DFT results

With rVV10, we obtain for NbWS₂Se₂ (space group C2/m) a volume of 20.9 Å³/atom.